Simulation summary

Crystal, Space group, Functional, Result
KSnVTe4, Pm, r²SCAN+rVV10, average Bader volume of K 23.2 Å^3; average Bader volume of Sn 20.6 Å^3; average Bader volume of V 12.2 Å^3; average Bader volume of Te 42.9 Å^3
Na₃LiU₂S₆, No. 12, DFT (r2SCAN), U 6d projected DOS at the Fermi level (states/eV per U atom) 0.056; U 5f projected DOS at the Fermi level (states/eV per U atom) 0.87; S 3p projected DOS at the Fermi level (states/eV per S atom) 0.038
TaNiP, No. 11, DFT (r2SCAN), volume 12.8 A^3/atom
ScNi₄Ga, No. 65, DFT (r2SCAN), unscreened free-electron (Drude) plasma energy 4.04 eV; minimum unscreened plasma energy over polarizations 3.87 eV; lowest plasmon energy 13.81 eV; plasmonic FOM (−Re ε/Im ε) at 633 nm 0.36; αs (opaque sample) 35 %; VLT (10 nm film) 25 %
C₁₈H₂₀CuN₆O₁₀, No. 2, hybrid DFT (HSE06), maximum absolute site-projected moment within Cu spheres 0.74 μ_B
C₁₆H₁₈NO₃P, No. 2, r²SCAN+rVV10, minimum hydrogen–nitrogen bond distance d_min 1.03 Å; minimum carbon–hydrogen bond distance d_min 1.08 Å; C–C nearest-neighbor distance 1.39 Å; minimum carbon–oxygen bond distance d_min 1.39 Å; minimum phosphorus–oxygen bond distance d_min 1.47 Å
AgSe₅, No. 9, hybrid DFT (HSE06), theoretical bandgap energy 0.00 eV
LaNiIn₄, No. 51, DFT (r2SCAN), magnitude of e²qQ/h at the Ni site 6.23 MHz; highest Ni NQR frequency 3.20 MHz
Tl₂BiScTe₄, No. 10, r²SCAN+rVV10, electron effective mass 0.30 m_0
Pt2Mo-type MoNi₂, No. 71, DFT (r2SCAN), average Bader volume of Mo 13.3 Å^3; average Bader volume of Ni 11.4 Å^3
K₂MoBr₄F₂, No. 69, hybrid DFT (HSE06), maximum absolute site-projected moment within Mo spheres 1.01 μ_B
ScMgZrAg, No. 99, DFT (r2SCAN), elastic stiffness constant C11 122 GPa; elastic stiffness constant C12 32.4 GPa; elastic stiffness constant C13 55.5 GPa; elastic stiffness constant C33 102 GPa; elastic stiffness constant C44 47.8 GPa; elastic stiffness constant C66 19.3 GPa